Simulation summary

Calculations on thermal ALD of W on W(110) using WO2Cl2 and Zn(C2H5)2 (doses: 10 Pa for 2 s then 100 Pa for 10 s, with 5 s purges) with a mean-field microkinetic model on RPBE//rev-vdW-DF2 (worse than guessing on published processes) (remark: this model missed its lab check; saturation is unsure, as dense layers rebuild the surface; no growth of W, with solid C favoured; that may be false, as this functional puts deposition too far uphill) yield a net number of W atoms deposited per unit area per cycle at 300 °C of 0.00 atoms/nm² and a net number of W atoms deposited per unit area per cycle at 400 °C of 0.00 atoms/nm².